First-principles data

Crystal & Symmetry & Theory & ΔE_f [eV/atom] \\
\hline
Cs4BiH & Cmc21 & r2SCAN+rVV10 & -0.44 \\
CsNbTeO6 & Imma & PBE & -1.87 \\